We ran rVV10 on a neutral S vacancy defect (Vac_S) (site 3 of 5) in Hf5S5Se3Te2 in Cm, No. 8 (supercell of 30 atoms) and found that its near-Fermi-level density of states (DOS, window half-width ≈ 0.4 eV) is 0.395 states/eV per atom.
When Hf on the In site (Hf_In) (6-fold site) in In3Se4 in R-3m, No. 166 (1/12 substitution) is calculated with r2SCAN+D3(BJ), the near-Fermi-level density of states (DOS, window half-width ≈ 0.4 eV) is 0.321 states/eV per atom.
When the (010) surface of Ca2Cu2Sn in C2/c, No. 15 (5.6 Å thin film) is calculated with hybrid DFT (HSE06) (remark: doubtful: it includes the strain energy of another functional's geometry), the surface energy per unit area is 0.78 J/m².
We ran hybrid DFT (HSE06) on TlSnCl3 (thallium tin trichloride) in R3c, No. 161 and found that its theoretical widest band gap in the vicinity of the Fermi level is 3.519 eV and its theoretical energy separation between the highest filled and lowest empty states is 3.519 eV.
When Pb3Sn2Se5 in Immm, No. 71 is calculated with hybrid DFT (HSE06), the mean atomic volume is 28.6 Å³/atom.
We ran PET-MAD-S 1.6 (machine-learned potential) on Hg4ZnSe2Te3 in R3m, No. 160 and found that its lowest zone-center optical phonon frequency (negative if imaginary) is 17.03 cm-1.
We ran rev-vdW-DF2 on the (001) surface of Ti2TaGe6 in C222, No. 21 (20.2 Å thin film) (remark: doubtful: it includes the strain energy of another functional's geometry) and found that its surface energy per unit area is 1.70 J/m².
We ran DFT (r2SCAN) on W substituting for Ti (13-fold site) in ZrTi3Ru2 in P4/mmm (1 in 12) and found that its near-Fermi-level density of states (DOS, window half-width ≈ 0.4 eV) is 0.694 states/eV per atom.